DFT results

We ran PET-MAD-S 1.6 (machine-learned potential) on cubic BeMg3Po4 (#215) and found that its bulk modulus B_0 is 34 GPa.
When an Al_Zn center in rhombohedral intermetallic Mg4Au2Zn (#166) (1 in 7) is calculated with PBEsol, the density of electronic states g(E) within roughly 0.4 eV on either side of the Fermi level is 0.292 states/eV per atom.
We ran r2SCAN on a tetragonal intermetallic Ti4RhPd(101) slab (#123) (11.6 Å film) and found that its surface energy is 2.29 J m-2.
We ran PBEsol on La substituting for Ba in BaPt2Ga2 (I4/mmm) (1 in 5) and found that its density of electronic states g(E) within roughly 0.4 eV on either side of the Fermi level is 0.575 states/eV per atom.
When a Ba_Sr center in hexagonal strontium silver silicide SrAgSi (#194) (1 in 8) is calculated with r2SCAN, the cell parameter a is 4.349 angstrom, the lattice constant c is 9.384 angstrom, the doped-site bond distance d_avg, averaged over the 12 nearest neighbours is 3.476 angstrom and the volume change per atom is 1.389 %.
When a V_Pd^{×} center in orthorhombic radium palladium oxide RaPdO2 (#63) (32-atom cell) is calculated with r²SCANh (remark: doubtful: the moment doesn't fit the electron count, so bands are partly filled on this k-mesh), the calculated widest band gap in the vicinity of the Fermi level is 1.126 eV, the calculated HOMO-LUMO energy gap ΔE_HL is 0.000 eV, the net spin magnetisation per cell is 1 Bohr magnetons and the maximum site-projected spin moment is 0.287 Bohr magnetons.
We ran MACE-MPA-0 (machine-learned potential) on a Zr_Fe^{×} center in hexagonal zirconium iron germanide Zr2Fe3Ge (#194) (36-atom cell, from the pure elements) and found that its E_f is 1.49 eV.
We ran HSE12 on orthorhombic intermetallic Ru3Ir (#59) and found that its density of electronic states g(E) within roughly 0.2 eV on either side of the Fermi level is 0.589 states/eV per atom.
When a monoclinic intermetallic Co2AgCu2Al5(010) slab (#8) (6.0 Å film) is calculated with r2SCAN, the density of electronic states g(E) within roughly 0.2 eV on either side of the Fermi level is 0.500 states/eV per atom.
We ran HSE06 on a (010)-oriented surface of monoclinic scandium(III) telluride (Sc2Te3) (#11) (6.1 Å film) and found that its EA is 4.09 eV.
When monoclinic tantalum tungsten carbide Ta4WC5 (#12) is calculated with vdW-DF3-opt2, the density of electronic states g(E) within roughly 0.2 eV on either side of the Fermi level is 0.332 states/eV per atom.
We ran HSE06 on a V_La^{×} center (next to 4 Bi and 8 La) in tetragonal intermetallic La6AlBi (#123) (32-atom cell) and found that its density of electronic states g(E) within roughly 0.4 eV on either side of the Fermi level is 1.024 states/eV per atom.
When a Sc_Ge center in rhombohedral GeBi2Te4 (#166) (1 in 4) is calculated with r2SCAN (remark: doubtful: it includes the strain energy of another functional's geometry), the substitution energy is -2.61 eV.
We ran r²SCAN+rVV10 on monoclinic intermetallic Ta12FeOsRu2 (#8) and found that its density of electronic states g(E) within roughly 0.4 eV on either side of the Fermi level is 0.577 states/eV per atom.
When an In_Sn center in orthorhombic intermetallic Y5Ga2Sn (#69) (1 in 4) is calculated with HSE06, the density of electronic states g(E) within roughly 0.4 eV on either side of the Fermi level is 0.692 states/eV per atom.
When trigonal potassium lithium lutetium antimonide KLi2LuSb2 (#164) is calculated with PBEsol, the bulk modulus B_0 is 28 GPa.
We ran PBEsol on a rhombohedral lanthanum iron tin oxide La2FeSnO6(11-20) slab (#148) (5.8 Å film) (remark: not the ground state) and found that its maximum site-projected spin moment is 3.301 Bohr magnetons.
We ran optB86b-vdW on hexagonal calcium scandium boride CaScB4 (#191) and found that its density of electronic states g(E) within roughly 0.2 eV on either side of the Fermi level is 0.226 states/eV per atom.
We ran LDA on a rhombohedral rubidium lanthanum sulfide RbLaS2(11-20) slab (#166) (4.3 Å film) (remark: doubtful: it includes the strain energy of another functional's geometry) and found that its surface energy is 0.60 J m-2.
We ran SCAN+rVV10 on the (001) surface of SrMg4Ag2 (P42/mnm) (6.8 Å film) (remark: doubtful: it includes the strain energy of another functional's geometry) and found that its surface energy is 0.94 J m-2.
When a 2D sheet of rhombohedral germanium phosphide (GeP) (#160) (2 layers) is calculated with rVV10, the cleavage energy E_cl is 0.40 J m-2.
We ran HSE06 on GaAl2B2P3N2 (Imm2) and found that its calculated energy gap is 0.00 eV.
We ran DD-RSH-CAM on Cu3NbSe3Te (R3m) and found that its calculated widest band gap in the vicinity of the Fermi level is 2.155 eV and its calculated HOMO-LUMO energy gap ΔE_HL is 2.155 eV.
We ran r2SCAN on a V_Fe^{×} center in cubic iron zirconium fluoride FeZrF6 (#225) (32-atom cell) and found that its net spin magnetisation per cell is 14 Bohr magnetons and its maximum site-projected spin moment is 4.036 Bohr magnetons.
We ran r2SCAN on TaCoCuAl (P4mm) and found that its density of electronic states g(E) within roughly 0.2 eV on either side of the Fermi level is 0.575 states/eV per atom and its mean Fermi velocity ⟨v_F⟩ is 3.787 10⁵ m/s.
We ran BEEF-vdW on a hexagonal SnTi4C2P(11-20) slab (#187) (7.9 Å film) and found that its work function φ is 4.18 eV.
We ran r²SCAN+rVV10 on a tetragonal intermetallic RuCu2Al3(101) slab (#123) (14.2 Å film) and found that its surface energy is 2.31 J m-2.
We ran BLYP on a monoclinic lanthanum gallium silicide La3GaSi(100) slab (#11) (13.7 Å film) (remark: doubtful: it includes the strain energy of another functional's geometry) and found that its surface energy is 0.73 J m-2.
We ran r²SCAN+rVV10 on a Mn_Cr center in tetragonal scandium chromium oxide ScCrO4 (#141) (1 in 6) and found that its density of electronic states g(E) within roughly 0.4 eV on either side of the Fermi level is 0.272 states/eV per atom, its spin polarization around the Fermi energy is 99.45 %, its net spin magnetisation per cell is 7 Bohr magnetons and its maximum site-projected spin moment is 1.573 Bohr magnetons.
When a V_Ni^{×} center (site 2 of 5) in tetragonal intermetallic NbNi14Zn (#123) (32-atom cell) is calculated with PBEsol+DMFT, the largest persistent d-electron local moment in the paramagnet is 0.332 Bohr magnetons and the largest equal-time local magnetic moment of any d shell is 1.746 Bohr magnetons.
When an orthorhombic ordered Cd0.2Zn0.8Se0.6Te0.4(010) slab (#44) (8.4 Å film) is calculated with r2SCAN, the calculated energy gap is 1.66 eV.
We ran HISS on a slab cut parallel to the (100) plane of intermetallic MgHfBi (about 11 Å thick ({110} on the underlying tetragonal axes), with Hg for the outermost Mg) and found that its density of electronic states g(E) within roughly 0.2 eV on either side of the Fermi level is 0.280 states/eV per atom.